[PBEsol ΔSCF on r2SCAN+rVV10 geometries] clean (111) surface of Cu2O, surface Cu atom (bonded to O, and to Cl of the adsorbate; 0.7 Å below the adsorbate-free surface's top heavy atom; Cu-O 1.88 Å, Cu-adsorbate Cl 2.23 Å) beside reacted Si(nPr)Cl3 (split into C3H7Cl2Si (on Cu and O) and Cl (on Cu)), adsorption density 0.81 nm⁻² (remark: its lab check passed, but had no case like this; another termination may be more stable; the surface is metastable, as it has a lower form; includes a rearrangement of the slab; other products may be lower; less sure for a transition metal in a compound): Cu 2p3/2 relative binding energy (substrate line set to zero) = 0.39 eV